| Formula | Symmetry | Case | Functional | Lattice parameter a [Å] | b lattice parameter [Å] | Unit-cell edge length c [Å] | ⟨d$_{NN}$⟩ (dopant site, 8-fold coordination) [Å] | Volume change per atom [%] |
|---|---|---|---|---|---|---|---|---|
| monoclinic ZrGeO$_{4}$ (zirconium germanate) | C2/c, monoclinic | ruthenium-for-zirconium substitution, 1 in 4 | r2SCAN | 6.825 | 10.71 | 4.910 | 2.250 | 0.134 |